{"compound": "W(110) (clean surface)", "system": "reaction Hf(NMe2)4 → Hf(NMe2)3* + NMe2* (Hf(NMe2)4 = tetrakis(dimethylamido)hafnium) at a full inhibitor layer of ethanethiol (bound by EtSH → C2H5S* + ½ H2; 6.1 per nm²), surface cell area 1.48 nm², p = 10 Pa", "method": "transition-state theory on optB88-vdW//r2SCAN+rVV10", "remark": "not checked against measurements; from a constrained structure, not a true saddle; the inhibitors move aside, over an unknown barrier; with estimated vibrations", "log k (base 10, k in s⁻¹) for the surface reaction from the adsorbed state at 250 °C": -30.3}
{"compound": "gas-phase reaction Sc(hmds)3 → Sc(hmds)2 + hmds", "system": "hmds: bis(trimethylsilyl)amido", "method": "ωB97M(2)//PBE0-D3(BJ)", "remark": "not checked against measurements", "bond dissociation energy at 298 K (as an enthalpy) [kJ mol⁻¹]": 484.8}
{"compound": "C", "space_group": "Fd-3m, No. 227", "system": "interstitial Cu diffusion, path: the lowest for long-range travel, charge 0", "method": "r2SCAN", "migration barrier E_m [eV]": 0.21}
{"compound": "cleavage of the Al–O bond by aqueous Cl⁻ in the Al(OH)2(H2O)-OAl(OH)2(H2O) cluster model of Al2O3", "system": "3 additional explicit waters, etchant concentration 1 mol/L, via initial coordination of the entering group to the metal", "method": "ωB97M-V/C-PCM//B3LYP-D4", "remark": "this method missed its lab check; the metal has fewer neighbors than in many solids, so may react far more easily than its film; the metal may hold too few waters; ωB97M-V's barriers on metals are below measured ones; forms with a further bridge, which can be much lower, were left out", "ΔG‡(25 °C, largest rise from reactants or any earlier minimum) [kJ mol⁻¹]": 37.4, "lg(k/s⁻¹) per bond from Eyring theory at 25 °C and c(etchant) = 1 mol/L": 6.2}
{"compound": "hexagonal Cu3P", "system": "cell and coordinates from the r²SCAN meta-GGA", "method": "r2SCAN", "mean Fermi velocity v_F [×10⁵ m/s]": 6.09}
{"compound": "H interstitial in amorphous In-Zn-O (In:Zn = 2:1)", "system": "in charge state +1, bonded as H–O(Zn)2(In) with O–Zn 2.02, 2.09 Å and O–In 2.33 Å, next O 2.71 Å from H", "method": "r2SCAN", "remark": "a learned potential made the glass; this method's wavenumbers just missed their lab check", "harmonic wavenumber of the O–H stretching mode [cm^-1]": 3715, "O-H bond length [Å]": 0.967, "q_Bader(H) [e]": 0.54}
{"compound": "Si(110) surface with each topmost Si atom bonded to one H atom", "system": "etch step (*Si)(*SiH)SiF2 + HF(g) + NH3(g) → (*SiH)SiF3 + *SiH + NH3(g) (HF breaking the Si-Si back bond, with NH3 as the proton's relay; once the site has reacted with 1 HF), 1.25 nm² slab model", "method": "r2SCAN+rVV10", "remark": "its k-points omit Γ, so the gap may be too wide", "E_HOMO − E_vac of the slab before reaction [eV]": -5.50, "lowest unoccupied level of the slab relative to the vacuum level before reaction [eV]": -3.45, "highest occupied energy level of the slab relative to vacuum after the reaction step and removal of any gaseous product [eV]": -5.77, "slab LUMO energy vs. vacuum after reaction, with any gas-phase product removed [eV]": -3.66}
{"compound": "InGaZnO4 (amorphous, low density, 5.24 g/cm³)", "system": "Ga atom (bonded to 5 O; 3.59 Å from the defect) at interstitial H (charge -1; as a hydroxyl; nearest metals Zn at 2.4 Å, In at 2.7 Å, Zn at 2.8 Å, In at 2.9 Å and In at 2.9 Å)", "method": "LAK on r2SCAN geometries", "remark": "such values missed their lab check; a learned potential made the glass; it may ionize in a larger cell; metals trap two of the electrons, and in HSE06 such forms are almost never as stable as charge +1", "C_Q(⁷¹Ga) [MHz]": 13.2}
{"compound": "the aqueous equilibrium [HfF3(OH)3]²⁻ + HF ⇌ [HfF4(OH)2]²⁻ + H2O", "method": "r2SCAN-D4/SMD//B3LYP-D4 with no outer waters", "remark": "not checked against measurements, and ωB97M-V/SMD's mean absolute error on binding constants is 8.1 log units", "log_10 K (25 °C)": 14.1}
{"compound": "GaP", "system": "vacancy–H complex (V_Ga–H_i), charge 0, C3v symmetry, local vibrational mode: the highest of 2, mainly a stretch of P-H", "method": "RPBE at r2SCAN's lattice", "harmonic frequency calculated in the 64-atom host supercell with one k-point [cm^-1]": 2272}
{"compound": "amorphous SiO2 with an OH coverage of 4.1 nm⁻²", "system": "etch step (*O)3Si(OH) + HF(g) → (*O)3SiF + H2O(g) (HF replacing OH, with a neighbouring group of the surface as the proton's relay), at one SiO₄ unit with initial-state Si–O distances of 1.60, 1.63, 1.64 and 1.64 Å, lateral cell area 1.45 nm²", "method": "r2SCAN+rVV10", "remark": "not checked against measurements; one patch of a glass that a learned potential made; one site of one small amorphous model; the surface is metastable, as it has a lower form", "adsorption energy E_ads prior to reaction, with negative values for exothermic adsorption [eV]": -0.65, "ΔE_r from isolated reactants to desorbed products [eV]": -0.33, "reaction energy from the separated reactants to the adsorbed products, before desorption [eV]": -0.64, "product desorption energy [eV]": 0.31}
{"compound": "interstitial N2 in an amorphous In–Ga–Zn oxide with atomic ratio In:Ga:Zn = 1:2:1", "system": "site beside a cavity, molecular N2 when q = 0, no metal–N bond at either end, n-type limit with E_F at the CBM, vs. N2 gas", "method": "HISS", "remark": "a learned potential made the glass; not checked against measurements; without dispersion; one site in one model", "defect formation energy, q = 0 [eV]": 0.75}
{"compound": "GaSb", "system": "Mo atom occupying a Ga lattice site (MoGa)", "method": "HSE06", "nearest-neighbour Mo–Sb distance, charge state +1 [Å]": 2.66, "Δr(Mo) from the lattice site, q = +1 [Å]": 0.16, "nearest-neighbour Mo–Sb distance, charge state 0 [Å]": 2.66, "Δr(Mo) from the lattice site, q = 0 [Å]": 0.06}
{"compound": "GaN", "space_group": "P63mc, No. 186", "system": "H interstitial at the (a+c)-type threading dislocation of mixed character, b = 1/3⟨11-23⟩, line direction [0001], slip plane (1-100), lowest-energy core found, one defect every 10.4 Å along the line", "method": "r2SCAN", "d_NN(H), bulk, q = +1 [Å]": 1.01, "Lowdin charge of H, bulk defect in charge state +1 [e]": 0.24}
{"compound": "one In atom on free-standing monolayer h-BN with a four-atom hole (one N and its three neighbours)", "system": "where it lands", "method": "r2SCAN+rVV10", "In Bader charge [e]": 1.63, "Hirshfeld moment on In [μ_B]": 0.01, "total magnetisation [μ_B]": 1, "distance of closest approach between In and N atoms [Å]": 2.22}
{"compound": "O adatom on free-standing monolayer 2H-WSe2", "method": "HSE06", "remark": "the same atoms are lower as another defect; such values missed their lab check", "(0/−1) acceptor level above the valence band [eV]": 2.31, "(0/−1) acceptor level below the conduction band [eV]": -0.23, "vacuum-referenced (0/-1) charge transition level [eV]": -3.16}